Computed values

formula, case, theory, remark, result
the aqueous cleavage of the Sn-O bond of Sn(OH)3-OSn(OH)3 (a cluster model of SnO2) by F⁻, "2 further explicit waters, etchant at 1 mol/L, a path on which the metal first binds the new group", PBE0-D3(BJ)/SMD//B3LYP-D4, "this method missed its lab check; the metal has fewer neighbors than in many solids, so may react far more easily than its film; the metal may hold too few waters; ωB97M-V's barriers on metals are below measured ones; forms with a further bridge, which can be much lower, were left out", ΔG‡ at 25 °C (maximum rise in G from the reactants or any prior minimum) 40.9 kJ/mol; log10(k_Eyring/s⁻¹) per bond at 25 °C with 1 mol/L etchant 5.6
cleavage of the Ge–O bond by aqueous F⁻ in the GeCl(OH)2-OGeH3 cluster model of GeO2, "3 further explicit waters, etchant at 1 mol/L, associative path", LC-ωPBE-D3(BJ)/SMD//B3LYP-D4, this method missed its lab check, ΔG‡ at 25 °C (maximum rise in G from the reactants or any prior minimum) 64.1 kJ/mol; log10(k_Eyring/s⁻¹) per bond at 25 °C with 1 mol/L etchant 1.6
wet-etch step in which aqueous H2O2 breaks the Si-O bond of the SiO2 cluster model Si(OH)3-OSi(OH)3 while keeping its own O-O bond, "3 further explicit waters, etchant at 1 mol/L, an alternative to the lowest path found, associative path", ωB97M-V/SMD//B3LYP-D4, this method missed its lab check, ΔG‡ at 25 °C (maximum rise in G from the reactants or any prior minimum) 86.1 kJ/mol
rupture of the silicon–silicon bond in a Si(SiH3)(OH)2-SiH3 cluster representing silicon by two molecules of HF in aqueous medium, "3 further explicit waters, etchant at 1 mol/L, its parts already together, associative path", LC-ωPBE-D3(BJ)/SMD//B3LYP-D4, this method missed its lab check, ΔG‡ at 25 °C (maximum rise in G from the reactants or any prior minimum) 94.7 kJ/mol; common logarithm of the transition-state theory (TST) rate per bond per second with 1 molar pre-associated etchant at 25 °C -3.8
oxidation of the Ge-Si bond in the SiGe cluster model Ge(SiH3)(OH)2-SiH3 by aqueous peracetic acid, "3 further explicit waters, etchant at 1 mol/L, an alternative to the lowest path found, multistep oxidation", PBE0-D3(BJ)/SMD//B3LYP-D4, this method missed its lab check; ωB97M-V's barriers for Ge and SiGe are far above those from measured etch rates, ΔG‡ at 25 °C (maximum rise in G from the reactants or any prior minimum) 73.5 kJ/mol
wet-etch step in which aqueous OH⁻ cleaves GeH3-H at the Ge-H bond, "3 further explicit waters, etchant at 1 mol/L, associative path", ωB97M-V/SMD//B3LYP-D4, "this method missed its lab check; rough, as its top isn't a saddle; ωB97M-V's barriers for Ge and SiGe are far above those from measured etch rates", ΔG‡ at 25 °C (maximum rise in G from the reactants or any prior minimum) 117.3 kJ/mol; log10(k_Eyring/s⁻¹) per bond at 25 °C with 1 mol/L etchant -7.8; log_10 of the per-bond second-order Eyring rate constant (M⁻¹ s⁻¹) at 25 °C in the dilute limit -7.8
Ge–O bond cleavage in GeF3-OSiH3 (a cluster model of SiGe oxide) by aqueous HF2⁻, "3 further explicit waters, etchant at 1 mol/L, associative path", r2SCAN-D4/SMD//B3LYP-D4, this method missed its lab check, ΔG‡ at 25 °C (maximum rise in G from the reactants or any prior minimum) 49.8 kJ/mol; log10(k_Eyring/s⁻¹) per bond at 25 °C with 1 mol/L etchant 4.1
aqueous oxidation of the Si-As bond of Si(OH)3-AsH2 (a cluster model of arsenic-doped silicon) by HO2⁻, "3 further explicit waters, etchant at 1 mol/L, multistep oxidation", r2SCAN-D4/SMD//B3LYP-D4, this method missed its lab check, ΔG‡ at 25 °C (maximum rise in G from the reactants or any prior minimum) 36.9 kJ/mol; log10(k_Eyring/s⁻¹) per bond at 25 °C with 1 mol/L etchant 6.3
the aqueous cleavage of the Ga-O bond of Ga(OH)F(H2O)-OGa(OH)2(H2O) (a cluster model of Ga2O3) by H2O2 (keeping its O-O bond), "3 further explicit waters, etchant at 1 mol/L, an alternative to the lowest path found, a path on which the metal first binds the new group", LC-ωPBE-D3(BJ)/SMD//B3LYP-D4, "this method missed its lab check; the metal has fewer neighbors than in many solids, so may react far more easily than its film; the metal may hold too few waters; ωB97M-V's barriers on metals are below measured ones; forms with a further bridge, which can be much lower, were left out", ΔG‡ at 25 °C (maximum rise in G from the reactants or any prior minimum) 43.2 kJ/mol
aqueous cleavage of the Si-F bond of Si(OSiH3)(OH)2-F (a cluster model of fluorinated SiO2) by acid hydrolysis with H3O⁺, "3 further explicit waters, etchant at 1 mol/L, associative path", r2SCAN-D4/SMD//B3LYP-D4, "this method missed its lab check; probably too high, as the hydronium must stay beside the bond", ΔG‡ at 25 °C (maximum rise in G from the reactants or any prior minimum) 92.9 kJ/mol; log10(k_Eyring/s⁻¹) per bond at 25 °C with 1 mol/L etchant -3.5
aqueous-phase scission of the gallium–arsenic bond in GaCl2(H2O)-AsH2 (a molecular model for GaAs) by HF, "3 further explicit waters, etchant at 1 mol/L, a path on which the metal first binds the new group", PBE0-D3(BJ)/SMD//B3LYP-D4, "this method missed its lab check; the metal has fewer neighbors than in many solids, so may react far more easily than its film; the metal may hold too few waters; ωB97M-V's barriers on metals are below measured ones", ΔG‡ at 25 °C (maximum rise in G from the reactants or any prior minimum) 41.5 kJ/mol; log10(k_Eyring/s⁻¹) per bond at 25 °C with 1 mol/L etchant 5.5
the aqueous cleavage of the Al-O bond of AlF2(H2O)-OAl(OH)2(H2O) (a cluster model of Al2O3) by HF, "3 further explicit waters, etchant at 1 mol/L, a path on which the metal first binds the new group", PBE0-D3(BJ)/SMD//B3LYP-D4, "this method missed its lab check; the metal has fewer neighbors than in many solids, so may react far more easily than its film; the metal may hold too few waters; ωB97M-V's barriers on metals are below measured ones; forms with a further bridge, which can be much lower, were left out", ΔG‡ at 25 °C (maximum rise in G from the reactants or any prior minimum) 36.8 kJ/mol; log10(k_Eyring/s⁻¹) per bond at 25 °C with 1 mol/L etchant 6.4
H3PO4-assisted hydrolysis of the Si–O bond in Si(OH)3-OSn(OH)3 (tin silicate cluster model) in aqueous solution, "3 further explicit waters, etchant at 1 mol/L, an alternative to the lowest path found, associative path", r2SCAN-D4/SMD//B3LYP-D4, "this method missed its lab check; the metal has fewer neighbors than in many solids, so may react far more easily than its film; the metal may hold too few waters; forms with a further bridge, which can be much lower, were left out", ΔG‡ at 25 °C (maximum rise in G from the reactants or any prior minimum) 52.4 kJ/mol
HF-mediated B–O bond cleavage of [BF2(OH)-OH]⁻ in water, "3 further explicit waters, etchant at 1 mol/L, an alternative to the lowest path found, direct path with no adduct", PBE0-D3(BJ)/SMD//B3LYP-D4, this method missed its lab check, ΔG‡ at 25 °C (maximum rise in G from the reactants or any prior minimum) 72.0 kJ/mol
Si-H cleavage by HF(aq) in Si(OH)2F-H, "3 further explicit waters, etchant at 1 mol/L, an alternative to the lowest path found, associative path", ωB97M-V/SMD//B3LYP-D4, this method missed its lab check, ΔG‡ at 25 °C (maximum rise in G from the reactants or any prior minimum) 73.7 kJ/mol
"Si-N bond breaking by acid hydrolysis (H3O⁺ in water, Si3N4 cluster model Si(NHSiH3)(NH2)2-NH2)", "3 further explicit waters, etchant at 1 mol/L, associative path", PBE0-D3(BJ)/SMD//B3LYP-D4, this method missed its lab check; ωB97M-V's Si-N barriers are far below those from measured etch rates, ΔG‡ at 25 °C (maximum rise in G from the reactants or any prior minimum) 27.1 kJ/mol; log10(k_Eyring/s⁻¹) per bond at 25 °C with 1 mol/L etchant 8.1